[r²SCAN+rVV10//rev-vdW-DF2] cyclo[C(CH2CH3)CH2CH2CH2CH2CH2]* + * → cyclo[C(CH2CH3)CH2CH2CH2CH2CH]* + H* over Mo(110) (remark: not checked against measurements): reaction energy relative to isolated adsorbed species, without coadsorbate interactions = -0.85 eV
[r²SCAN+rVV10//rev-vdW-DF2] reaction RuCp(CO)* → Ru(CO)* + (Cp)* on Ru(10-15) (remark: this method puts whole depositions too far uphill): reaction energy relative to isolated adsorbed species, without coadsorbate interactions = 0.20 eV
[rev-vdW-DF2//r²SCAN+rVV10] amorphous SiO2 with 4.1 OH/nm², reaction O-H* + Mo(cht)(CO)3 → O-Mo(CO)3(cht·H)* (Mo(cht)(CO)3 = tricarbonyl(cycloheptatriene)molybdenum) at a full inhibitor layer of butylphosphonic acid (bound by BuPO3H2 + OH* → PC4H10O3* + H2O; 3.4 per nm²), supercell area of 1.45 nm² (remark: not checked against measurements; one patch of a glass that a learned potential made; the slab has a lower form): energy change of reaction from isolated reactants to adsorbed products = 1.45 eV